DFT results

* Ga solute at the Σ9(221)[1-10] STGB in fcc Cu, solute swapped for a Cu atom 1.6 Å from the plane of the boundary, one per 0.77 nm² of boundary area: DFT-r2SCAN (remark: this method missed its lab check) dopant or impurity segregation energy, bulk Cu substitutional site as zero (negative if trapped) -0.08 eV